Computed values

When Ba4BiTeSBr in #119 is calculated with rVV10, the computed smallest direct gap is 0.480 eV.